Calculated properties

According to HSE06 ΔSCF, a Hf atom (bonded to 5 O at 1.92 to 2.18 Å; 3.6 Å from the defect's centre; 1.2 Å into the monoclinic HfO2 from the interface) at an O vacancy (charge +2; 3.4 Å into the monoclinic HfO2 from the interface) in a stack of (001)-oriented monoclinic HfO$_{2}$ on amorphous SiO$_{2}$ (remark: atoms' shifts narrowly missed their lab check; one small model of the interface; atoms move off their sites; the defect has rebonded away from its first site; the frozen core made Hf's shifts 21% too large in test molecules) has a Hf 4f core-level shift (CLS) referenced to the mean binding energy within the m-HfO$_{2}$ in the absence of the defect of 1.16 eV.